| formula | space group | theory | result |
|---|---|---|---|
| Cr3 Ir13 | #38 | DFT-r2SCAN | density of states N(E) averaged over approximately E_F ± 0.4 eV 0.850 states/eV per atom; spin polarization ratio near the Fermi energy 12.71 %; largest local spin magnetic moment μ_spin 2.485 μ_B |
| Cu1 Ga1 Pd4 | #12 | DFT-r2SCAN | density of states N(E) averaged over approximately E_F ± 0.2 eV 0.344 states/eV per atom |